Simulation summary

| Crystal | Space group | Theory | Lightness (L*) | a* value | Color parameter b* | Chroma C* |
|---|---|---|---|---|---|---|
| PtAg3 | #123 | r2SCAN meta-GGA | 84 | 1 | 8 | 8 |
| SrCa2Rh6P6 | #71 | r2SCAN meta-GGA | 73 | 3 | 0.00 | 3 |